Simulation summary

Formula	Space group	Case	Functional	Median mean free path of heat carriers [nm]	Median group velocity of heat-carrying phonons [km s⁻¹]	Median phonon scattering time for heat-carrying modes [ps]
NiGaS2	I212121	600 K	DFT (r2SCAN)	13	2.6	4.6